First-principles data

According to ωB97M-V//r2SCAN+rVV10, the reaction O-SiMe3* + [AlMe2(OiPr)]2 → O-Al2Me3(OiPr)2* + SiMe4 (inhibitor's displacement; following O-H* + SiMe3(NMe2) → O-SiMe3* + HNMe2; the grafted Si is bonded to one O of the surface) on α-cristobalite SiO2(101) with 4.9 single Si-OH groups per nm² (1.63 nm² slab cell) (remark: not checked against measurements) has an adsorption energy before reaction (negative if bound) of -1.00 eV, a reaction energy (from the separated reactants to the separated products) of -0.98 eV, a reaction energy (from the separated reactants to the separated products, at the best site found) of -1.07 eV, a reaction energy (from the separated reactants to the adsorbed products, before desorption) of -1.32 eV and a desorption energy of the gaseous product of 0.33 eV.
According to RPBE//r2SCAN+rVV10, the etch step H2O2(g) → H2O (near the surface, with no covalent bond to it) + O (on its neighbour Si), with the surface's Si-Si parted (the first reaction of H2O2 near the C-Si dimer bond of (*Si)2(*SiH)CH; C in place of the reacting Si atom) on Si(100)-(2×1), with one H on each dimer atom (1.18 nm² cell) (remark: not checked against measurements) has an adsorption energy before reaction (negative if bound) of 0.08 eV and a reaction energy (from the separated reactants to the product) of -1.41 eV.
At the HSE06-D3(BJ)//r2SCAN+rVV10 level, the etch step F2(g) → F (on a further Si) + F (on its neighbour Ge and a further Si), with the surface's Ge-Si parted (the first reaction of F2 near the Ge-Ge back bond of (*Ge)GeF3; once the site has reacted with 2 F2) on (100)-(2×1) Si0.5Ge0.5 with one F on each dimer atom (lateral cell area of 1.22 nm²) (remark: not checked against measurements; one random arrangement of the alloy) shows an adsorption energy before reaction (negative if bound) of 0.02 eV and a reaction energy (from the separated reactants to the product) of -5.51 eV.